Within DFT-r2SCAN, triclinic Ni₂RuWRe₂O₁₁F (space group P-1, #2) is found to have a bulk modulus B0 of 200 GPa.

Within DFT-r2SCAN, Heusler Pd2HfAl (space group Fm-3m) is found to have a bulk modulus B0 of 169 GPa.

Within DFT-r2SCAN, monoclinic Na₄CuCl₅ (space group C2/m, #12) is found to have a bulk modulus B0 of 24 GPa.

Within DFT-r2SCAN, monoclinic lithium metaplumbate (Li₂PbO₃) (space group C2/m, #12) is found to have a bulk modulus B0 of 84 GPa.

rhombohedral Al₃MoO₆ (space group R-3, #148) was studied in r²SCAN+U, where its bulk modulus B0 equals 239 GPa.

Heusler Ru₂VGa was studied in r²SCAN+rVV10, where its bulk modulus B0 equals 268 GPa.

monoclinic MgBe₄TeSe₄ (space group Cc, #9) was studied in r²SCAN+rVV10, where its bulk modulus B0 equals 69 GPa.

Within DFT-PBEsol, tetragonal InTi₄NbO₄Te₂ (space group P4/mmm, #123) is found to have a bulk modulus B0 of 84 GPa.

Within DFT-r2SCAN, tetragonal Ta₃Os (space group P4/nmm, #129) is found to have a bulk modulus B0 of 255 GPa.

tetragonal Ca₃Co(SeO₃)₄ (space group I4₁/a, #88) was studied in r²SCAN+U, where its bulk modulus B0 equals 51 GPa.

β-YPS (space group C2/m, #12) was studied in DFT-r2SCAN, where its bulk modulus B0 equals 148 GPa. In the lab, Y2Si2O7 (γ, P21/c) shows a bulk modulus of 112 GPa (ceramic).

tetragonal Hf₃Ti₂TaPd₈ (space group P4/mmm, #123) was studied in DFT-r2SCAN, where its bulk modulus B0 equals 169 GPa.